When a Hf atom (in Cl3H5HfN3Ti; bonded to 3 N, and to 3 N of the surface) of the adsorbed product of the step Hf-N-H* + TiCl4 → Hf-N-TiCl3* + HCl (earlier: HfCl4 binds at N-H and loses Cl as HCl, then NH3 replaces the grafted group's Cl with NH2, releasing HCl (three times)) on NH2- and NH-covered beta-phase Si3N4(0001) (6.0 and 6.0 per nm², respectively) (coverage 0.67 per nm²) is calculated with r2SCAN on r2SCAN+rVV10 geometries (remark: the product may have lower forms), the Bader atomic charge q(Hf) in the electronic ground state is 2.48 e, the Bader charge of Hf with the core hole (hole charge included) is 2.53 e and the increase in the adsorbate's Bader electron population with the core hole (an overestimate of the charge transfer) is 0.44.

We ran r2SCAN on r2SCAN+rVV10 geometries on a Hf atom (bonded to 4 F, and to 2 Co of the surface) of intact adsorbed HfF4 on adsorbate-free Co (0001) facet (coverage 1.19 per nm²) and found that its Bader atomic charge q(Hf) in the electronic ground state is 2.55 e, its Bader charge of Hf with the core hole (hole charge included) is 2.41 e, its m_spin at the Hf site (ground state) is -0.08 μ_B, its m_spin at the Hf site (core hole present) is -0.14 μ_B and its increase in the adsorbate's Bader electron population with the core hole (an overestimate of the charge transfer) is 0.93.

We ran r2SCAN+rVV10 on lone Hf atom on a free-standing 1H-MoS2 sheet, one layer thick, with Re substituting for one Mo (where it lands) and found that its net Bader charge of Hf is 1.69 e, its site-projected moment of Hf (Hirshfeld scheme) is 0.25 μ_B, its total spin magnetic moment is 1 μ_B, its shortest Hf–S distance d_min is 2.29 Å and its shortest Hf–Re distance d_min is 2.63 Å.

We ran r2SCAN on r2SCAN+rVV10 geometries on a surface Hf atom (bonded to 6 O, and to N of the adsorbate; 0.9 Å below the adsorbate-free surface's top heavy atom; one of 3 alike) beside the adsorbed product of the step Sn(NMe2)4 → Sn(NMe2)3* + NMe2* on clean monoclinic HfO2(-111) surface (coverage 0.76 per nm²) (remark: the product may have lower forms) and found that its Bader atomic charge q(Hf) in the electronic ground state is 2.63 e, its Bader charge of Hf with the core hole (hole charge included) is 2.75 e and its range of initial-state Hf 4f7/2 core-level shifts among like atoms (max − min) is 0.36 eV.

We ran r2SCAN meta-GGA on the O(i)-Hf(Zr) associate in monoclinic ZrO2 [#14] (charge +2, atom: Hf with 7 O at 2.03 to 2.27 Å, part of the defect) and found that its ground-state q_Bader(Hf) is 2.65 e.

We ran r2SCAN meta-GGA on Hf migration by the interstitial mechanism in Ta4N5 [I4/m] and found that its net atomic charge of Hf from Bader analysis, lowest-energy state is 2.27 e, its magnetic moment of Hf in the lowest-energy state is 0 μ_B, its ground-state relaxation volume is 10.1 Å^3 and its shortest Hf–N interatomic distance in the most stable configuration is 2.15 Å.

We ran r2SCAN meta-GGA on Hf on Pd's site in amorphous Pd80Si20 (mean over sites) (remark: a learned potential made the glass) and found that its net Bader charge of Hf is 1.85 e, its Bader region volume of the Hf atom is 12.3 Å^3, its local moment on the Hf atom is 0 μ_B and its distance from Hf to its nearest neighbor is 2.64 Å.

We ran r2SCAN meta-GGA on Hf diffusion by exchange with a vacancy in hexagonal TaN (tantalum nitride) [#189] (on Ta's site, paired with a vacancy of Ta) and found that its net atomic charge of Hf from Bader analysis, lowest-energy state is 2.03 e, its magnetic moment of Hf in the lowest-energy state is 0 μ_B, its ground-state relaxation volume is -1.4 Å^3 and its shortest Hf–N interatomic distance in the most stable configuration is 2.20 Å.

When Hf diffusion by exchange with a vacancy in cubic Ru-Al compound RuAl [#221] (starting from Hf on Ru's site and a vacancy of Ru, whose lowest pair has Hf moved to Al's site) is calculated with r2SCAN meta-GGA, the QTAIM (Bader) net atomic charge of Hf at the saddle point is 1.31 e, the local magnetic moment on Hf in the transition state is 0 μ_B, the saddle-point relaxation volume is 12.4 Å^3, the closest Hf-Al contact in the saddle-point configuration is 2.78 Å and the closest Hf-Ru contact in the saddle-point configuration is 2.80 Å.

When Hf on Al's site in Ti2AlC [P63/mmc] is calculated with r2SCAN meta-GGA, the Hf Bader charge is -0.01 e, the atomic magnetic moment of hafnium is 0.29 μ_B, the relaxation volume is 3.7 Å^3, the closest Hf-Ti contact is 2.92 Å and the closest Hf-Al contact is 3.06 Å.

We ran r2SCAN meta-GGA on the V(O)-Sr(Hf) associate in HfZrO4 (hafnium zirconium oxide) [#7] (polar orthorhombic phase, Hf and Zr in alternate (001) planes, charge -2, on the O site with 2 Hf at 2.04 to 2.13 Å and 1 Zr at 2.17 Å, atom: Hf with 6 O at 2.03 to 2.24 Å, 2.2 Å from the defect) (remark: the vacancy's electrons may be shared out unevenly) and found that its ground-state q_Bader(Hf) is 2.21 e and its Bader charge difference Δq of Hf (defective minus pristine crystal) is -0.45 e.

We ran r2SCAN on r2SCAN+rVV10 geometries on a Hf atom (bonded to 4 N, and to O of the surface) of intact adsorbed Hf(NMe2)4 on AlN(10-10), with one OH on each top Al and one H on each top N (coverage 1.08 per nm²) (remark: the surface is metastable, as it has a lower form; at best metastable, as a reacted form is lower) and found that its Bader atomic charge q(Hf) in the electronic ground state is 2.38 e, its Bader charge of Hf with the core hole (hole charge included) is 2.38 e and its increase in the adsorbate's Bader electron population with the core hole (an overestimate of the charge transfer) is 0.12.

When a Hf atom (bonded to 4 Cl, and to 2 N of the surface) of intact adsorbed HfCl4 on GaN(10-10) surface with every topmost Ga capped by one NH2 and every topmost N by one H (coverage 1.01 per nm²) is calculated with r2SCAN on r2SCAN+rVV10 geometries, the Bader atomic charge q(Hf) in the electronic ground state is 2.44 e, the Bader charge of Hf with the core hole (hole charge included) is 2.45 e and the increase in the adsorbate's Bader electron population with the core hole (an overestimate of the charge transfer) is 0.28.

We ran r2SCAN meta-GGA on Hf migration by the vacancy mechanism in OsAl [Pm-3m] (starting from Hf on Os's site and a vacancy of Os, whose lowest pair has Hf moved to Al's site) and found that its QTAIM (Bader) net atomic charge of Hf at the saddle point is 1.36 e, its local magnetic moment on Hf in the transition state is 0 μ_B, its saddle-point relaxation volume is 11.7 Å^3, its closest Hf-Al contact in the saddle-point configuration is 2.76 Å and its closest Hf-Os contact in the saddle-point configuration is 2.83 Å.